DFT results

MACE-MPA-0+D3(BJ) (machine-learned potential) predicts that monoclinic NiP<sub>2</sub> (C2/c) (under biaxial strain of +0.8% in the (100) plane) (remark: without LO-TO splitting) has a highest optical phonon frequency at Γ of 382 cm-1.
PBEsol predicts that BrCl<sub>2</sub>CsPb perovskite (P4/mmm) (remark: without LO-TO splitting) has a highest optical phonon frequency at Γ of 126 cm-1.
optB88-vdW predicts that ordered W<sub>0.5</sub>Mo<sub>0.5</sub>N (P-3m1) (uniaxial [0001] strain of +0.5%) has a DOS near E<sub>F</sub> (about ±0.2 eV) of 0.471 states/eV per atom, a mean Fermi speed of 6.961 10⁵ m/s, a strain energy E<sub>s</sub> of 0.461 meV per atom and a stress along the uniaxial loading direction (positive for tension) of 3.032 GPa.
SCAN predicts that HfTaSi4 (F222) has a DOS near E<sub>F</sub> (about ±0.2 eV) of 0.204 states/eV per atom.